compound; symmetry; method; result
monoclinic PtPdSi2; No. 11; RPBE; electronic DOS in a window of about ±0.2 eV centered on the Fermi energy 0.268 states/eV per atom
TaW2; I4/mmm; PBE; "electronic DOS in a window of about ±0.2 eV centered on the Fermi energy 0.419 states/eV per atom; mean magnitude of the group velocity on the Fermi surface 7.451 10⁵ m/s; direction-averaged Drude plasma frequency 6.531 eV; intraband plasma frequency ω_p (E ∥ ab) 6.720 eV; bare c-axis plasma frequency ω_p,c 6.136 eV; ρ × λ (directional average) 10.14 10⁻¹⁶ Ω m²"